First-principles data

[PBEsol] Rb₂SrSnTe₄ (#121): volume per atom = 37.4 A^3/atom
[HISS] Hf₂PtSe₄Te₂ (#8), ultrathin sheet, 1-layer-thick film (remark: doubtful): valence band maximum below the vacuum level = 5.38 eV
[HSE06] Sc₆Ir₅Pt (#65), V_Ir⁰ center (site 2 of 3), supercell of 36 atoms (remark: doubtful): DOS near EF (about ±0.4 eV) = 0.278 states/eV per atom
[PBEsol] Si₂GeO₆ (#46) (remark: doubtful: the cell and its end members may not have kept one structure): mixing energy relative to SiO₂ and GeO₂ in the Ibam structure = 2.850 meV atom⁻¹